An O atom (bonded to 1 In and 3 Zn; 3.79 Å from the defect) at an O vacancy holding two H (charge 0; as two H on metals; the missing O was bonded to 2 In and 1 Zn; nearest metals In at 2.1 Å, In at 2.5 Å, Zn at 2.5 Å, Zn at 2.6 Å and Zn at 3.7 Å) in InGaZnO4 in a low-density amorphous state at 4.75 g/cm³ was studied in r²SCAN (remark: not checked against measurements; a learned potential made the glass; with the core hole its sign may differ), where its O 1s binding energy shift in the initial-state approximation, relative to the O mean in the pristine film equals 0.64 eV and its initial-state ΔBE(O 1s) vs. the same atom without the defect equals 0.17 eV.